ScHfTi2N4 [P2/m, monoclinic] by SevenNet-l3i5 (machine-learned potential) → E_f -1.8 eV per atom
Nb4Ni [C2/m, monoclinic] by r2SCAN → volumetric mass density 8.652 g/cc, average distance from each atom to its closest neighbor 2.691 Å, lattice parameter a 13.26 Å, unit-cell parameter b 4.628 Å, cell parameter along the c axis 2.716 Å, conventional unit cell angle β 97.50 °